Calculated properties

formula, theory, remark, result
melt-quenched amorphous Si25.7Sr6.9La3.6O63.8, r2SCAN+rVV10, a learned potential made the glass, density 3.281 g/cm³; Young's modulus 63.3 GPa; mean coordination of the cations 4.84; mean bond length 2.014 Å; formation energy -3.14 eV/atom
melt-quenched amorphous Ta26.8Si2O71.1, r2SCAN, a learned potential made the glass, static dielectric constant 16.5
melt-quenched amorphous Ta11.5Zr8.4Al7.8La6.1O66.3, r2SCAN, a learned potential made the glass, static dielectric constant 18.3
melt-quenched amorphous In23Zn16.2Sn3.4O57.4, r2SCAN with HSE06's shift, a learned potential made the glass, refractive index at 633 nm 2.143
melt-quenched amorphous Ta15.7Ti11.1Si4O69.3, r2SCAN, a learned potential made the glass, static dielectric constant 19.5
melt-quenched amorphous Si18.7Ba14.2Ta4.5O62.7, r2SCAN, a learned potential made the glass, static dielectric constant 9.76
melt-quenched amorphous GeTeSe (atomic ratio Ge:Te:Se = 35:17:48), r2SCAN with HSE06's shift, a learned potential made the glass, refractive index at 1550 nm 3.086
melt-quenched amorphous In22.8Ga17.2O60, r2SCAN+rVV10, a learned potential made the glass, density 6.224 g/cm³; Young's modulus 114 GPa; mean coordination of the cations 5.15; mean bond length 2.054 Å; formation energy -1.88 eV/atom
melt-quenched amorphous Ga11.7Zn11.3Hf9.4Si6.6O60.9, r2SCAN, a learned potential made the glass, static dielectric constant 12.0
amorphous Si54B35Y11 oxide, r2SCAN+rVV10, a learned potential made the glass, density 2.472 g/cm³; Young's modulus 53.0 GPa; mean coordination of the cations 3.90; mean bond length 1.672 Å; formation energy -2.90 eV/atom
melt-quenched amorphous Ta21.6Ga6.1Ba4.5O67.7, r2SCAN+rVV10, a learned potential made the glass, density 7.123 g/cm³; Young's modulus 84.2 GPa; mean coordination of the cations 5.89; mean bond length 2.127 Å; formation energy -2.93 eV/atom
melt-quenched amorphous Si25.9Ca11.1O63, r2SCAN+rVV10, a learned potential made the glass, density 2.555 g/cm³; Young's modulus 63.7 GPa; mean coordination of the cations 4.58; mean bond length 1.927 Å; formation energy -3.08 eV/atom